Computed values

HSE predicts that the Na-Ga pair (Na_i–Ga_Si) in low quartz (O2Si) (in its lowest form at each charge) (remark: the supercell may bias an open shell's anisotropy; it may have changed its form; not checked against measurements) has a thermodynamic transition level ε(+1/0) relative to the valence band maximum under +2% biaxial strain in the (001) plane of 0.426 eV.